Simulation summary

MgCa$_{2}$NSb (space group P4/mmm) | PBEsol | enthalpy of formation: -1.0 eV per atom
BiIn$_{2}$Pt$_{4}$Ti$_{4}$Sb (space group I$\bar{4}$), uniaxially strained by +4.5% along [110], zero transverse strain | PBEsol | lowest ω$_{opt}$(Γ) (< 0 if imaginary): 64.82 cm-1
ZnNa$_{2}$SiSe$_{2}$S$_{2}$ (space group C2) | HSE06 (remark: doubtful: it relaxed to a cell whose proportions differ from the given one's by over 8%; without LO-TO splitting) | highest Γ-point phonon frequency: 521 cm-1
ordered GaP$_{0.2}$As$_{0.2}$Sb$_{0.6}$ (space group Imm2), external pressure of 1 GPa | OFR2 | computed electronic band gap: 0.4 eV
double perovskite Sr2AlTaO6 (space group Fm-3m) | r²SCAN+D3(BJ)-ATM | static k value: 23 [experiment: static permittivity 11.78 (cubic, ordered)]
α-ThSi2-type lanthanum digermanide, uniaxial [001] strain of +1.5% | r2SCAN | computed electronic band gap: 0.0 eV [experiment: unstrained LaGe2 (ThSi2 type (tI12), I41/amd): band gap 0 eV (a metal, no gap)]
CdAlSbO (space group Cm) | r2SCAN | density of states within about 0.4 eV of the Fermi energy: 0.146 states/eV per atom | max. Γ phonon freq. (computed cell): 710.9 cm-1
ZnPd$_{5}$Se (space group P4/mmm) | LDA (remark: doubtful: it includes the strain energy of another functional's geometry) | enthalpy of formation: -0.3 eV per atom
Ga$_{2}$AgNaS$_{2}$Te$_{2}$ (space group C2), fixed NaAgAl$_{2}$S$_{2}$Te$_{2}$ cell | PBEsol (remark: doubtful) | static k value: 11
InCu$_{5}$ (space group C2/m), +3% (001) biaxial strain | LDA | density of states within about 0.2 eV of the Fermi energy: 0.316 states/eV per atom | ΔE vs. the undeformed cell: 18.56 meV atom⁻¹ | direction-averaged in-plane stress σ$_{ip}$ (positive for tension): 7.075 GPa
ordered Mo$_{3}$Sn$_{0.5}$Ge$_{0.5}$ (space group Pm$\bar{3}$) | r2SCAN | computed electronic band gap: 0.0 eV
Mo2CrMn3 (space group R-3m) | r2SCAN (remark: doubtful: the reference from which the result counts may be unsound) | enthalpy of formation: 0.3 eV per atom
brownmillerite In$_{2}$Sr$_{2}$O$_{5}$, +1.2% (100) biaxial strain | PBEsol | computed smallest valence-to-conduction band gap at the same k-point: 1.022 eV
InPSSe3 (space group P1) | PET-OMAD-S (machine-learned potential) | average volume per atom: 26 Å³ per atom
V3CuAg (space group Cmcm) | LDA | density of states within about 0.4 eV of the Fermi energy: 0.837 states/eV per atom
barium zincate (space group P3$_{1}$21), uniaxial [0001] strain of -3.6% | PBEsol | lowest ω$_{opt}$(Γ) (< 0 if imaginary): 74.33 cm-1 | one-third of the trace of the high-frequency dielectric tensor: 4.267 | directionally averaged long-wavelength refractive index: 2.066 | Δn (n$_{e}$ − n$_{o}$): 0.001
ordered Cd$_{0.5}$Mg$_{0.5}$Se$_{0.5}$Te$_{0.5}$ (space group I2$_{1}$2$_{1}$2$_{1}$) | PBEsol (remark: doubtful) | one-third of the trace of the high-frequency dielectric tensor: 6.531 | directionally averaged lattice thermal conductivity κ$_{L}$ at room temperature: 3.500 W/m-K | directionally averaged lattice thermal conductivity at room temperature without isotope scattering: 3.565 W/m-K | directionally averaged long-wavelength refractive index: 2.555
Ag$_{2}$BeGeSe$_{4}$ (space group I$\bar{4}$) | PBEsol | elastic Debye temperature θ$_{D}$: 221.9 K
Al$_{4}$FeMn$_{3}$ (space group P4/mmm), -1.5% (110) biaxial strain | HSE03 (remark: doubtful: it relaxed to a cell whose proportions differ from the given one's by over 8%) | computed electronic band gap: 0.0 eV
B$_{7}$P$_{2}$As$_{3}$Sb$_{2}$ (space group R3m), +3.6% (11$\bar{2}$0) biaxial strain | HSE06 | average volume per atom: 15 Å³ per atom
AlTa$_{3}$B$_{8}$ (space group P6/mmm) | MS-B86bl | density of states within about 0.4 eV of the Fermi energy: 0.235 states/eV per atom
Ag$_{5}$Pt$_{2}$ (space group C2/m) | EAM (force field) (remark: without LO-TO splitting) | highest Γ-point phonon frequency: 185 cm-1
FePbO$_{3}$ (space group Pm$\bar{3}$m) | r2SCAN (remark: without LO-TO splitting) | highest Γ-point phonon frequency: 472 cm-1
SrCaNBr (space group P63mc) | PBEsol | lowest ω$_{opt}$(Γ) (< 0 if imaginary): 50.14 cm-1 | one-third of the trace of the high-frequency dielectric tensor: 5.135 | directionally averaged long-wavelength refractive index: 2.266